Task: estimate the LDA result for AlCu2Ru (#216).
Answer: formation enthalpy -0.1 eV atom⁻¹

Task: estimate the MACE-MPA-0 (machine-learned potential) result for VFe2Ni9 (Immm).
Answer: GH 96.40 GPa, E_Hill 250.7 GPa, maximum phonon frequency at Γ (simulation cell) 249.6 cm-1, mixing enthalpy with respect to I4/mmm VNi3 and I4/mmm FeNi3 11.14 meV atom⁻¹, νH 0.300 and polycrystalline longitudinal sound velocity 6.306 km/s

Q: What does SevenNet-l3i5 (machine-learned potential) give for Cd5MgTe6 (#21) (under +3% shear between [010] and [001]) (remark: without LO-TO splitting)?
A: The top zone-centre optical mode is 231 cm-1.

Task: estimate the PBEsol result for ZnCuTiMg (#216) (pressurized to 10 GPa).
Answer: lowest zone-center optical phonon frequency (negative if imaginary) 152.0 cm-1

Task: estimate the PBEsol result for AgTi5 (#65) (remark: doubtful).
Answer: electrical resistivity at 300 K 84 micro-ohm cm

In experiments on LaAlO3 (perovskite), the band gap is 5.6 eV (d-state bandgap).
Q: What does r2SCANh give for lanthanum aluminate (#74)?
A: The calculated energy gap is 5.1 eV.

Q: What does r2SCAN give for SrCaTi2SnO8 (Cm) (remark: doubtful: the cell and its end members may not have kept one structure)?
A: The mixing enthalpy with respect to C2/m Ca2Ti2SnO8 and C2/m Sr2Ti2SnO8 is 6.222 meV atom⁻¹.

Q: What does LDA give for NiY2P (#38)?
A: The formation enthalpy is -1.1 eV atom⁻¹.

Task: estimate the r2SCAN result for Al4InP5 (#44).
Answer: ε(0) 10

Task: estimate the r2SCAN+SOC result for Au2Y2Te (#187).
Answer: near-Fermi-level density of states (DOS, window half-width ≈ 0.2 eV) 0.833 states/eV per atom

Q: What does r2SCAN give for CuAu-type IrNb?
A: The near-Fermi-level density of states (DOS, window half-width ≈ 0.4 eV) is 0.794 states/eV per atom.

Task: estimate the mBEEF result for Zn4CdSe4Te (#44) (pressurized to 1.5 GPa).
Answer: calculated Eg (direct) 1.367 eV

Task: estimate the r2SCAN result for AlMgBa4 (#123) (remark: without LO-TO splitting).
Answer: top zone-centre optical mode 164 cm-1

Task: estimate the vdW-DF-cx result for AlPdTiLi (#216).
Answer: formation enthalpy -0.6 eV atom⁻¹

Task: estimate the OFR2 result for HgMgO2 (#15).
Answer: volume per atom 13 Å^3/atom

Task: estimate the PBEsol result for AuSr2P (#160) (remark: doubtful).
Answer: c-axis lattice thermal conductivity at 300 K 0.847 W/(m K)